Simulation summary

Within r2SCAN's bands fitted to HSE06's (with spin-orbit coupling), In₂Ba₂O₅ in Ima2, no. 46 is found to have an E_CBM − E_VBM of the bands used (HSE06+SOC) of 2.19 eV. SnMgAsP in Cc, no. 9 (temperature: 600, bands: hse06, carriers: electrons, doping: 19) was studied in r2SCAN's bands fitted to HSE06's (with spin-orbit coupling), where its E_CBM − E_VBM of the bands used (HSE06+SOC) equals 1.69 eV. Within r2SCAN's bands fitted to HSE06's (with spin-orbit coupling), ordered AgGa₀.₅Al₀.₅S₂ in I4̄, no. 82 is found to have an E_CBM − E_VBM of the bands used (HSE06+SOC) of 2.70 eV. Within r2SCAN's bands fitted to HSE06's (with spin-orbit coupling), Zn₂SiTe₄ in I4̄, no. 82 (temperature: 600, bands: hse06, carriers: electrons, doping: 19) is found to have an E_CBM − E_VBM of the bands used (HSE06+SOC) of 1.43 eV. CuKTe in P6₃/mmc, no. 194 was studied in r2SCAN's bands fitted to HSE06's (with spin-orbit coupling), where its E_CBM − E_VBM of the bands used (HSE06+SOC) equals 1.44 eV. Bi2OSe2 in P4/nmm was studied in r2SCAN's bands fitted to HSE06's (with spin-orbit coupling), where its E_CBM − E_VBM of the bands used (HSE06+SOC) equals 0.36 eV. BiBO3 in P21/c was studied in r2SCAN's bands fitted to HSE06's (with spin-orbit coupling), where its E_CBM − E_VBM of the bands used (HSE06+SOC) equals 3.94 eV. Within r2SCAN's bands fitted to HSE06's (with spin-orbit coupling), Zn₂MgSe₃ in Cmc2₁, no. 36 (temperature: 900, bands: hse06, carriers: electrons, doping: 19) is found to have an E_CBM − E_VBM of the bands used (HSE06+SOC) of 2.69 eV. Cu2GaAlTe4 in I-4 was studied in r2SCAN's bands fitted to HSE06's (with spin-orbit coupling), where its E_CBM − E_VBM of the bands used (HSE06+SOC) equals 1.52 eV. stannite CdCu₂SiTe₄ in I4̄2m, no. 121 was studied in r2SCAN's bands fitted to HSE06's (with spin-orbit coupling), where its E_CBM − E_VBM of the bands used (HSE06+SOC) equals 1.10 eV. α-SrGeO₃ was studied in r2SCAN's bands fitted to HSE06's (with spin-orbit coupling), where its E_CBM − E_VBM of the bands used (HSE06+SOC) equals 5.28 eV. Cu2BeGeS4 in I-42m was studied in r2SCAN's bands fitted to HSE06's (with spin-orbit coupling), where its E_CBM − E_VBM of the bands used (HSE06+SOC) equals 1.53 eV. cubic Sr₂Si (temperature: 900, bands: hse06, carriers: electrons, doping: 19) was studied in r2SCAN's bands fitted to HSE06's (with spin-orbit coupling), where its E_CBM − E_VBM of the bands used (HSE06+SOC) equals 0.74 eV. Within r2SCAN's bands fitted to HSE06's (with spin-orbit coupling), Al₂GaN₃ in Cm, no. 8 is found to have an E_CBM − E_VBM of the bands used (HSE06+SOC) of 4.68 eV. Within r2SCAN's bands fitted to HSE06's (with spin-orbit coupling), GaLaOSe₂ in Pca2₁, no. 29 is found to have an E_CBM − E_VBM of the bands used (HSE06+SOC) of 2.46 eV. Sr₃AsP₂ in P6̄2m, no. 189 was studied in r2SCAN's bands fitted to HSE06's (with spin-orbit coupling), where its E_CBM − E_VBM of the bands used (HSE06+SOC) equals 1.01 eV. CdSiP₂ chalcopyrite (temperature: 300, bands: hse06, carriers: holes, doping: 19) was studied in r2SCAN's bands fitted to HSE06's (with spin-orbit coupling), where its E_CBM − E_VBM of the bands used (HSE06+SOC) equals 2.00 eV. Within r2SCAN's bands fitted to HSE06's (with spin-orbit coupling), ZnCu₂SiSe₂S₂ in Pc, no. 7 (temperature: 600, bands: hse06, carriers: electrons, doping: 19) is found to have an E_CBM − E_VBM of the bands used (HSE06+SOC) of 2.56 eV. InZn₂AgTe₄ in I4̄2m, no. 121 was studied in r2SCAN's bands fitted to HSE06's (with spin-orbit coupling), where its E_CBM − E_VBM of the bands used (HSE06+SOC) equals 1.22 eV. CdCu₂GeSeS₃ in Cm, no. 8 was studied in r2SCAN's bands fitted to HSE06's (with spin-orbit coupling), where its E_CBM − E_VBM of the bands used (HSE06+SOC) equals 1.45 eV. Within r2SCAN's bands fitted to HSE06's (with spin-orbit coupling), Ba4Au2O7 in P21/c is found to have an E_CBM − E_VBM of the bands used (HSE06+SOC) of 3.13 eV. Within r2SCAN's bands fitted to HSE06's (with spin-orbit coupling), Ga₄Bi₂O₉ in P2₁2₁2, no. 18 (temperature: 900, bands: hse06, carriers: electrons, doping: 19) is found to have an E_CBM − E_VBM of the bands used (HSE06+SOC) of 4.03 eV. Within r2SCAN's bands fitted to HSE06's (with spin-orbit coupling), monoclinic Cu₂SiS₃ is found to have an E_CBM − E_VBM of the bands used (HSE06+SOC) of 2.52 eV. SnHgRb₂Te₄ in I4̄2m, no. 121 was studied in r2SCAN's bands fitted to HSE06's (with spin-orbit coupling), where its E_CBM − E_VBM of the bands used (HSE06+SOC) equals 1.00 eV.